When triclinic Ge7Si25 in P1, No. 1 is calculated with r²SCAN, the effective hole mass 8° away from the [11−1] direction is 0.29 m0, the hole effective mass mh* at 25° from the (100) normal is 0.30 m0 and the effective hole mass 7° away from the [011] direction is 0.31 m0.
When Ni9Pt2Cu in P4/mmm is calculated with r²SCAN, the per-atom electron population of the occupied Ni(3d) states is 8.8, the band center ε_3d − EF of occupied Ni states is -2.15 eV, the per-atom electron population of the occupied Pt(5d) states is 9.0, the band center ε_5d − EF of occupied Pt states is -4.07 eV, the per-atom electron population of the occupied Cu(3d) states is 9.7 and the band center ε_3d − EF of occupied Cu states is -3.03 eV.
When CuMn2(PO4)2 in P-1 is calculated with r2SCAN+U shifted to the HSE06 gap, the direct absorption onset at α = 1 μm⁻¹ is 2.79 eV, the calculated absorption onset energy minus bandgap is 0.05 eV, the direct absorption onset at α = 10 μm⁻¹ is 2.91 eV, the direct absorption coefficient at 589 nm is 0.00 per μm and the photovoltaic efficiency limit of a 0.5 μm film from direct optical transitions is 6.9 %.
When orthorhombic MnIn2F5 in Pbcn, No. 60 is calculated with r2SCAN+U, the Vzz(Mn) is -0.42 ×10²¹ V/m², the electric field gradient asymmetry η at the manganese nucleus is 0.17, the magnitude of e²qQ/h at the Mn site is 3.35 MHz, the highest zero-field quadrupole resonance frequency of the Mn nuclei is 1.00 MHz, the Vzz(In) is -12.4 ×10²¹ V/m² and the electric field gradient asymmetry η at the indium nucleus is 0.44.
When monoclinic K2Cu(SeO3)2 in C2/m, No. 12 is calculated with r2SCAN+U, the per-atom electron population of the occupied O(2p) states is 5.0 and the oxygen 2p band centre (filled states only, valence band top at zero) is -2.43 eV.
We ran r2SCAN+rVV10 on monoclinic CaMg5Cl12 in C2/m, No. 12 and found that its effective mass of holes along c* is 0.67 m0, its a-axis hole mass mh,a is 4.9 m0 and its effective hole mass parallel to b is 4.9 m0.
When orthorhombic Mg6ZnBi in Amm2, No. 38 is calculated with r²SCAN, the worst-axis ρ0λ is 21.5 ×10⁻¹⁶ Ω m².
We ran HSE on PdTe2Se2 in C2/m and found that its calculated band gap including spin-orbit coupling is 0.00 eV.
We ran r2SCAN+U shifted to the HSE06 gap on Rb2TlFeF6 in P21/c and found that its direct absorption onset at α = 1 μm⁻¹ is 4.09 eV, its calculated absorption onset energy minus bandgap is 0.06 eV, its direct absorption onset at α = 10 μm⁻¹ is 5.04 eV, its direct absorption coefficient at 589 nm is 0.00 per μm and its photovoltaic efficiency limit of a 0.5 μm film from direct optical transitions is 0.0 %.
We ran r²SCAN on monoclinic Y3InO in C2/c, No. 15 and found that its shear modulus of elasticity is 32.0 GPa, its E-modulus is 82.5 GPa, its Poisson's ratio σ is 0.29, its density ρ is 5.49 g/cm³, its bulk modulus B is 64.9 GPa and its elastic anisotropy index Aᵁ is 2.5.
When orthorhombic Rb2AcF6 in Immm, No. 71 is calculated with r²SCAN, the average QTAIM atomic volume of Rb is 25.4 Å³, the average QTAIM atomic volume of Ac is 20.9 Å³ and the average QTAIM atomic volume of F is 17.0 Å³.
We ran r2SCAN+rVV10 shifted to the HSE06 gap on monoclinic C8H12NO5PS2 in P21/m, No. 11 and found that its refractive index for 589 nm light polarised at an angle of 36° to the a-axis is 1.58, its n (E ∥ b, λ = 589 nm) is 1.75 and its refractive index at 589 nm at 18° to the c axis is 1.85.
We ran r2SCAN+rVV10 on hexagonal Y6IrSb2 in P-62m, No. 189 and found that its ⟨q_Bader⟩(Y) is 1.34 e, its ⟨q_Bader⟩(Ir) is -3.58 e and its ⟨q_Bader⟩(Sb) is -2.21 e.
When rhombohedral Ba2MgNiIn6 in R-3m, No. 166 is calculated with r²SCAN, the ⟨q_Bader⟩(Ba) is 1.21 e, the ⟨q_Bader⟩(Mg) is 1.38 e, the ⟨q_Bader⟩(Ni) is -0.54 e and the ⟨q_Bader⟩(In) is -0.54 e.
We ran r²SCAN on monoclinic Zr3Ru2Ga4 in C2/m, No. 12 and found that its bulk modulus B is 134 GPa.
When Na2TlCrF8 in Cmmm is calculated with r2SCAN+U, the volume per atom is 13.8 Å³/atom.
When orthorhombic Ca3Mg4Ge4 in Immm, No. 71 is calculated with r²SCAN, the per-atom electron population of the occupied Ge(4s) states is 1.7, the band center ε_4s − EF of occupied Ge states is -8.68 eV, the per-atom electron population of the occupied Ge(4p) states is 4.3 and the band center ε_4p − EF of occupied Ge states is -2.42 eV.
We ran r²SCAN on tetragonal W2MnB2 in P4/mbm, No. 127 and found that its R at λ = 450 nm is 49 %, its R at λ = 550 nm is 53 %, its R at λ = 633 nm is 57 % and its R at λ = 650 nm is 57 %.
When monoclinic SrTa4S8 in C2/m, No. 12 is calculated with r²SCAN (remark: elastically unstable), the stiffness coefficient c11 is 149 GPa, the stiffness coefficient c12 is 26.9 GPa, the stiffness coefficient c13 is 22.3 GPa, the stiffness coefficient c22 is 144 GPa, the stiffness coefficient c23 is 17.9 GPa and the stiffness coefficient c33 is 65.3 GPa.
When tetragonal Hf3Ru2Cu in P4/mmm, No. 123 is calculated with r²SCAN, the ε1 at 633 nm is 1.4 and the imaginary part of the dielectric function at 633 nm is 20.
We ran r²SCAN on BaRuO4Br in C2/m and found that its effective mass of electrons along the crystallographic b axis is 10 m0.
We ran r²SCAN on cubic YRh3C in Pm-3m, No. 221 and found that its ⟨q_Bader⟩(Y) is 1.74 e, its ⟨q_Bader⟩(Rh) is -0.32 e and its ⟨q_Bader⟩(C) is -0.79 e.
When tetragonal CaPdPtAl2 in P4/nmm, No. 129 is calculated with r²SCAN, the per-atom electron population of the occupied Pd(4d) states is 9.4, the band center ε_4d − EF of occupied Pd states is -3.77 eV, the per-atom electron population of the occupied Pt(5d) states is 9.2, the band center ε_5d − EF of occupied Pt states is -3.96 eV, the per-atom electron population of the occupied Al(3p) states is 2.3 and the band center ε_3p − EF of occupied Al states is -3.26 eV.
We ran r²SCAN on tetragonal LaTiRh2Al in I-4m2, No. 119 and found that its bare intraband plasma frequency ħω_p is 3.40 eV, its unscreened plasma energy (minimum over polarisation directions) is 2.45 eV, its lowest plasmon frequency is 10.97 eV, its solar absorptance αs (opaque) is 44 %, its light transmittance τv of a 10 nm layer is 21 % and its hyperbolic bandwidth is 0.00 eV.